| compound | space group | theory | magnetic moment [μB/atom] |
|---|---|---|---|
| K2Na3B3 | Cmce | r2SCAN | 0.00 |
| Ba2Ti5O9 | Pmm2 | r²SCAN+U | 0.00 |